Computed values

formula, symmetry, theory, remark, result, observed
Rh(110) on top of Sr2B2O5(001), -, r²SCAN+rVV10, this method failed a lab check: work of separation, work of separation 1.60 J/m2, -
Hf/BAs(001) Schottky contact, -, r²SCAN with HSE06 band edges, this method failed a lab check: a barrier's change between two contacts on one III–V crystal; this method failed a lab check: a barrier's change between two nitrides or other such compounds on Si or Ge, n-type barrier height 1.28 eV; p-type barrier height 0.481 eV, -
"IrAs3(100) grown on TiPtSn(100), fit 2", -, r²SCAN+rVV10 with HSE06 band edges, -, hole barrier from the film into the substrate 0.815 eV; electron barrier from the substrate into the film 0.338 eV, -
NiAl(110) on top of BaMoO4(001), -, r²SCAN+rVV10, this method failed a lab check: work of separation, work of separation 0.924 J/m2, -
ZnGa2O4(100) with a PrHg(100) overlayer, -, r²SCAN+rVV10 with HSE06 band edges, this method failed a lab check: a barrier's change between two metals on one substrate; 4f levels left out, n-type barrier height 0.247 eV; p-type barrier height 4.17 eV, -
"Na(110) on top of Ho(10-11), fit 2", -, r²SCAN+rVV10, -, work of separation 1.00 J/m2; minimum distance across the interface d_min 3.43 angstrom; ΔΦ (film relative to the substrate) -0.380 eV, -
"Fm-3m Au(100) on Imma MgB7(010), fit 4", -, r²SCAN+rVV10, this method failed a lab check: work of separation, work of separation 2.67 J/m2, -
"CoSi(110) on top of TiN(100), fit 2", -, r²SCAN+rVV10, -, work of separation 1.56 J/m2; minimum distance across the interface d_min 1.84 angstrom; ΔΦ (film relative to the substrate) 2.28 eV, -
Y4NiGe8, Pmm2, DFT-r2SCAN, the crystal is unstable, energy liberated by reaction with solid Al 0.56 eV per Al atom, -
Ag2SO4(011) grown on InP(110), -, r²SCAN+rVV10 with HSE06 band edges, -, hole barrier from the film into the substrate -1.56 eV; electron barrier from the substrate into the film 0.221 eV, -
Zr5Si3(10-10) on top of LaMg(110), -, r²SCAN+rVV10, -, work of separation 2.47 J/m2; minimum distance across the interface d_min 2.75 angstrom; ΔΦ (film relative to the substrate) 0.166 eV, -
ZrAl3(001) on top of orthorhombic SrZrO3(010), -, r²SCAN+rVV10, this method failed a lab check: work of separation, work of separation 1.78 J/m2, -
K2PdCl4(001) grown on cubic C(100), -, r²SCAN+rVV10 with HSE06 band edges, -, hole barrier from the film into the substrate 0.914 eV; electron barrier from the substrate into the film -1.34 eV, -
TiS2–single-layer WSSe (Se side down) interface, -, r²SCAN+rVV10, -, unrelaxed work of adhesion 0.297 J/m2; interlayer spacing at the contact 3.38 angstrom; work function Φ of the contact 5.94 eV; shift of the vacuum level caused by the 2D overlayer 0.0202 eV, -
Im-3m Na(100) on P63/mmc Na3P(0001), -, r²SCAN+rVV10, this method failed a lab check: work of separation, work of separation 0.428 J/m2, -
Sn(110) on top of CuS2(100), -, r²SCAN+rVV10, -, work of separation 0.815 J/m2; minimum distance across the interface d_min 2.66 angstrom; ΔΦ (film relative to the substrate) -0.736 eV, -
BaSrPb6, R-3m, DFT-r2SCAN, -, net magnetization 0.0 μB/atom, -
Fd-3m TiW(110) [bcc (110)] on Pnma Ru2Si(010), -, r²SCAN+rVV10, -, work of separation 5.70 J/m2; minimum distance across the interface d_min 2.46 angstrom; ΔΦ (film relative to the substrate) -0.108 eV, -
MgGeAs2(110) grown on AlAs(110), -, r²SCAN+rVV10 with HSE06 band edges, -, hole barrier from the film into the substrate 0.273 eV; electron barrier from the substrate into the film -0.194 eV, -
SrZr0.75Sn0.25O3/BaZrO3 on SrZr0.75Sn0.25O3(001), -, a dielectric-dependent hybrid+SOC, -, hole barrier from the first layer into the second layer -0.160 eV; theoretical band gap of the first layer 6.24 eV; theoretical band gap of the second layer 5.30 eV, -
Pt3Si(10-1) on top of tetragonal BaTiO3(110), -, r²SCAN+rVV10, -, minimum distance across the interface d_min 1.65 angstrom; interface dipole 1.54 eV, -
Fm-3m Au(111) on Pmmn Cu3Ge(100), -, r²SCAN+rVV10, -, work of separation 2.47 J/m2; minimum distance across the interface d_min 2.49 angstrom; ΔΦ (film relative to the substrate) 0.201 eV, -
SiSe, Cmc2_1, r²SCAN+rVV10, -, volume per atom 24 Å³/atom, -
P213 PdGa(100) on Fm-3m YSb(100), -, r²SCAN+rVV10, -, work of separation 1.32 J/m2; minimum distance across the interface d_min 2.74 angstrom; ΔΦ (film relative to the substrate) 0.444 eV, -
Bi2TeO5(100) grown on BaO2(001), -, r²SCAN+rVV10 with HSE06 band edges, -, hole barrier from the film into the substrate -0.318 eV; electron barrier from the substrate into the film -1.09 eV, -
Pb/Si(110) Schottky contact, -, r²SCAN with HSE06 band edges, -, n-type barrier height 0.713 eV; p-type barrier height 0.406 eV, "Pb on Si: Schottky barrier for electrons 0.79 eV (single crystal, (111) face, n-type, vacuum-cleaved surface, capacitance-voltage), Schottky barrier for holes 0.55 eV (300 K, p-type)"
Bi4Ge3O12(110) grown on In2O3(110), -, r²SCAN+rVV10 with HSE06 band edges, -, hole barrier from the film into the substrate 0.668 eV; electron barrier from the substrate into the film 2.65 eV, -
FeSbTe, P2_1/c, DFT-r2SCAN, -, incompressibility 71 GPa, -
CuInSe2(110) grown on Na2S(110), -, r²SCAN+rVV10 with HSE06 band edges, -, hole barrier from the film into the substrate 1.43 eV; electron barrier from the substrate into the film -1.42 eV, -
CaF2(111) grown on RbTmS2(0001), -, r²SCAN+rVV10 with HSE06 band edges, 4f levels left out, hole barrier from the film into the substrate -6.97 eV; electron barrier from the substrate into the film -0.664 eV, -
"Y2SiO5(11-1) with a Nb(111) overlayer, fit 2", -, r²SCAN+rVV10 with HSE06 band edges, this method failed a lab check: a barrier's change between two metals on one substrate, n-type barrier height 1.82 eV; p-type barrier height 4.74 eV, -
PbSn0.25Ti0.75O3/CaHfO3 heterostructure (substrate: SrTiO3(001)), -, a dielectric-dependent hybrid+SOC, -, hole barrier from the first layer into the second layer 1.38 eV; theoretical band gap of the first layer 2.54 eV; theoretical band gap of the second layer 6.71 eV, -